r2SCAN run on TaPt6Ag (P4/mmm) finished: nearest-neighbour Pt–Pt distance = 2.75 Å, minimum tantalum–platinum bond distance d_min = 2.75 Å, minimum platinum–silver bond distance d_min = 2.82 Å
r²SCAN+rVV10 run on C12H9BrClN3O4 (P-1) finished: minimum hydrogen–nitrogen bond distance d_min = 1.02 Å, minimum carbon–hydrogen bond distance d_min = 1.08 Å, minimum oxygen–nitrogen bond distance d_min = 1.23 Å, minimum carbon–oxygen bond distance d_min = 1.25 Å, minimum carbon–nitrogen bond distance d_min = 1.32 Å, nearest-neighbour C–C distance = 1.37 Å
r2SCAN run on Pr2Nd3PuN6 (C2/m) finished: minimum plutonium–nitrogen bond distance d_min = 2.46 Å, minimum neodymium–nitrogen bond distance d_min = 2.53 Å, minimum praseodymium–nitrogen bond distance d_min = 2.59 Å
r²SCAN+U run on MnCrGeF6 (Cc) finished: minimum germanium–fluorine bond distance d_min = 1.89 Å, minimum chromium–fluorine bond distance d_min = 1.94 Å, minimum manganese–fluorine bond distance d_min = 2.02 Å